Task: estimate the r²SCAN on HSE06 geometries result for Rh on Sn's site in rutile SnO2 in P42/mnm (charge +1, spin 1, about D2h symmetry, nucleus: Sn with 6 O at 2.05 to 2.14 Å, 3.72 Å from the atom with the most spin, mean of 4 alike) (remark: the isotropic part lacks core polarization).
Answer: isotropic ¹¹⁹Sn hyperfine coupling constant A<sub>iso</sub> 27.7 MHz and anisotropic part (A∥ − a)/2 of the ¹¹⁹Sn hyperfine interaction -0.81 MHz

Task: estimate the HSE06 hybrid DFT result for the complex formed by a substitutional Be dopant and a substitutional Sn dopant in diamond (carbon) (charge -1, spin 1/2, about C3v symmetry, nucleus: Sn with 6 C at 1.93 to 2.46 Å and 1 Be at 1.96 Å, part of the defect, 1.96 Å from the atom with the most spin) (remark: the isotropic part lacks core polarization).
Answer: isotropic ¹¹⁹Sn hyperfine coupling constant A<sub>iso</sub> -6629 MHz and anisotropic part (A∥ − a)/2 of the ¹¹⁹Sn hyperfine interaction -376 MHz

Task: estimate the r²SCAN on HSE06 geometries result for the complex formed by Sn substituting for Si and Zr substituting for Si in alpha-quartz silica (charge +1, spin 1/2, about C1 symmetry, nucleus: Sn with 4 O at 1.90 to 2.01 Å, part of the defect, 2.01 Å from the atom with the most spin) (remark: the isotropic part lacks core polarization).
Answer: isotropic ¹¹⁹Sn hyperfine coupling constant A<sub>iso</sub> 458 MHz and anisotropic part (A∥ − a)/2 of the ¹¹⁹Sn hyperfine interaction 12.7 MHz